[r2SCAN+U] KV2O4 (Immm): V/N = 12.2 A^3/atom
[DFT-r2SCAN] potassium iodate (KIO3) (R3, No. 146): heat of formation = -0.99 eV atom⁻¹ [experimental value: KIO3 (P1): formation enthalpy = -508 kJ/mol (298 K)]
[r2SCAN, with a core hole] A-type promethia, element: O: mean O 1s core-level binding energy from core-hole calculations = 527.39 eV, span of 1s XPS binding energies over all oxygen sites = 0.25 eV
[DFT-r2SCAN] ruthenium rhodium silicide RuRhSi (Pnma, No. 62): net magnetization = 0.00 μ_B/atom
[PBE0] sodium trifluoroberyllate (NaBeF3) (Pm-3m, No. 221): heat of formation = -3.02 eV atom⁻¹
[r2SCAN+U] manganese vanadium oxide MnV3O6 (P1, No. 1): V/N = 10.3 A^3/atom
[DFT-r2SCAN] cobaltous sulfide (CoS) (F-43m, No. 216), without spin polarization: heat of formation = -0.28 eV atom⁻¹ [experimental value: CoS (β, P63/mmc): formation enthalpy = -19.8 kcal/mol, or -0.429 eV/atom (298 K)]
[DFT-r2SCAN] intermetallic Gd4Ag9In3 (I4/mmm, No. 139): net magnetization = 0.00 μ_B/atom
[DFT-r2SCAN] zinc aluminum sulfide (ZnAl2S4) (P-42c, No. 112): calculated min. direct gap = 1.38 eV
[r2SCAN+rVV10] Cs2LiIr(CN)6 (Fm-3m): density = 3.43 g cm⁻³, decomposition energy ΔEd (compound minus competing phases) = 15 meV atom⁻¹, E_coh = 5.69 eV atom⁻¹
[phonons alone in r2SCAN, at 300 K] lanthanum platinum germanide LaPtGe (I4_1md, No. 109): r2SCAN electron mean free path at 300 K = 2.2 nm
[an optimally tuned hybrid (PBE-based)] scheelite-type lead molybdenum oxide: tuned fraction of short-range exact exchange = 20.5 %, spread of the WF selected for tuning = 1.18 Å²
[DFT-r2SCAN] NaSr2GdTe4 (I4/mmm): heat of formation = -1.76 eV atom⁻¹
[r2SCAN+rVV10] Os2OCl8 (P-1, No. 2): decomposition energy ΔEd (compound minus competing phases) = 12 meV atom⁻¹
[DFT-PBE] cobalt diantimonide (CoSb2) (Pa-3, No. 205): heat of formation = -0.01 eV atom⁻¹ [experimental value: CoSb2 (P21/c): formation enthalpy = -54 kJ/mol (298 K)]
[DFT-r2SCAN] calcite lutetium orthoborate: electronic part of the relative permittivity at the r²SCAN level = 3.26
[r2SCAN+rVV10] rubidium copper fluoride RbCu2F6 (I4_1/amd, No. 141): largest local moment = 0.98 Bohr magnetons, μ_0M_s = 0.00 T, absolute spin polarisation at the Fermi level = 0.0 %, magnetic energy difference ΔE = E_other − EFM (lowest-energy other order) = -40 meV per magnetic atom
[DFT-r2SCAN] intermetallic ScCoNi2 (P6_3/mmc, No. 194): largest local moment = 1.69 Bohr magnetons, μ_0M_s = 0.40 T, absolute spin polarisation at the Fermi level = 81 %, magnetic energy difference ΔE = E_other − EFM (lowest-energy other order) = 16 meV per magnetic atom
[DFT-r2SCAN] LuTaN2 (Fm-3m): V/N = 11.2 A^3/atom
[DFT-r2SCAN] zirconium nickel hydride ZrNiH3 (Cmcm, No. 63): density = 6.45 g cm⁻³, decomposition energy ΔEd (compound minus competing phases) = -104 meV atom⁻¹, E_coh = 3.95 eV atom⁻¹, D(EF) = 0.25 per eV per atom
[DFT-r2SCAN] lithium cobalt germanide LiCo2Ge4 (R-3m, No. 166): density = 7.34 g cm⁻³, decomposition energy ΔEd (compound minus competing phases) = 92 meV atom⁻¹, E_coh = 3.85 eV atom⁻¹, D(EF) = 0.23 per eV per atom
[DFT-r2SCAN] magnesium niobium oxide Mg3Nb6O11 (P-3m1, No. 164): density = 5.66 g cm⁻³, E_coh = 6.43 eV atom⁻¹
[DFT-PBE] CaPtIn (Pnma): heat of formation = -0.83 eV atom⁻¹
[DFT-r2SCAN] Ba2IrPt2B2 (C2/m): V/N = 18.4 A^3/atom